compound; system; theory; remark; ⁷¹Ga quadrupole coupling constant (C_Q) [MHz]
amorphous InGaZnO4 with a low mass density of 5.24 g cm⁻³; Ga atom (bonded to 4 O at 1.80 to 1.88 Å), defect-free, melt-quenched sample 8; HSE06 on r2SCAN geometries; "such values missed their lab check; a learned potential made the glass; the sign means little, as η is near 1"; 17.3